DFT results

At the PBEsol on rescaled r2SCAN geometries level, a freestanding [10-10]-oriented nanowire, 0.92 nm in diameter, of Al3Ir (space group P63/mmc) (32-atom Al24Ir8 repeat unit, axial transport at 300 K) (remark: not checked against measurements; partly reconstructed from the ideal cut) shows a ballistic conductance of 3.16 G₀, a ballistic conductance per cross-sectional area of 0.371 ×10¹⁵ S/m², a ratio to the bulk's ballistic conductance per area of 1.40 and a ratio to the bulk's conductivity (at the same constant relaxation time) of 0.696.
According to PBEsol on rescaled r2SCAN geometries, a freestanding [001]-oriented nanowire, 1.06 nm in diameter, of Al3Ti (space group I4/mmm) (D0_22, 48-atom repeat unit (Al36Ti12), T = 300 K, axial transport) (remark: not checked against measurements; partly reconstructed from the ideal cut; functionals differ widely on its moments) has a ballistic conductance of 3.94 G₀, a ballistic conductance per cross-sectional area of 0.349 ×10¹⁵ S/m², a ratio to the bulk's ballistic conductance per area of 0.697, a ratio to the bulk's conductivity (at the same constant relaxation time) of 0.466 and a share of the ballistic conductance in the majority spin channel of 46 %.
At the r2SCAN level, a freestanding [0001]-oriented nanowire, 0.44 nm in diameter, of Pt2Al3 (space group P-3m1) (5-atom Al3Pt2 repeat unit, axial transport at 300 K) (remark: not checked against measurements) shows a ballistic conductance (Fermi level shifted by -0.2 eV) of 1.92 G₀, a ballistic conductance (Fermi level shifted by -0.1 eV) of 1.19 G₀, a ballistic conductance (Fermi level shifted by +0.1 eV) of 1.01 G₀ and a ballistic conductance (Fermi level shifted by +0.2 eV) of 1.36 G₀.
According to PBEsol on rescaled r2SCAN geometries, a free-standing 0.77 nm diameter [100] nanowire of Pt2Si (space group I4/mmm) (12 atoms per repeat, as Pt8Si4, 300 K, current along the wire) (remark: not checked against measurements; very sensitive to the Fermi level) has a ballistic conductance (Fermi level shifted by -0.2 eV) of 3.03 G₀, a ballistic conductance (Fermi level shifted by -0.1 eV) of 1.62 G₀, a ballistic conductance (Fermi level shifted by +0.1 eV) of 1.16 G₀ and a ballistic conductance (Fermi level shifted by +0.2 eV) of 1.01 G₀.